At the LDA level, the neutral silicon vacancy (VSi) in hexagonal MoSi₂ (27-atom supercell, Si-rich conditions) (remark: doubtful: it includes the strain energy of another functional's geometry) shows a formation energy of 2.05 eV. According to LDA, a sheet of TiS2 [P-3m1] (1 layer) (remark: doubtful: it includes the strain energy of another functional's geometry) has a formation energy of -1.41 eV/atom. According to LDA, Ge1 Sb2 Se2 Te2 [R3̄m] (remark: doubtful: the average over energy may be far from the value at the Fermi level itself, and can even change the other way) has a density of states within about 0.4 eV of the Fermi level of 0.317 states/eV per atom. At the SCAN level, β-Li₂SO₄(100) (8.1 Å thick film) (remark: doubtful: it includes the strain energy of another functional's geometry) shows a surface energy of 0.36 J/m2.